Simulation summary

C diffusion along the bcc W Σ3[1-10](112) STGB by RPBE (remark: the same calculation in r2SCAN missed its lab check) -> segregation energy from its most stable site in bulk W (negative if bound) -1.56 eV